Simulation summary

Ag3ICl2Br6 (space group #12) by HISS+SOC (remark: doubtful: it includes the strain energy of another functional's geometry) → energy of mixing from AgIBr2 and AgClBr2 in the C2/m structure 2.467 meV/atom